First-principles data

Q: What does r²SCAN+rVV10 give for the reaction SiMe3(NHSiMe3) → SiMe3* + NHSiMe3* (SiMe3(NHSiMe3) = hexamethyldisilazane) on a-HfO2 with a surface OH coverage of 6.7 per nm² (simulation cell cross-section 1.19 nm²) (remark: one patch of a glass that a learned potential made)?
A: The Bader charge of the reacting Hf atom at the transition state is 2.73 e, the Bader charge of the reacting O atom at the transition state is -1.43 e, the Bader charge of the reacting Si atom at the transition state is 2.97 e and the Bader charge of the reacting N atom at the transition state is -1.78 e.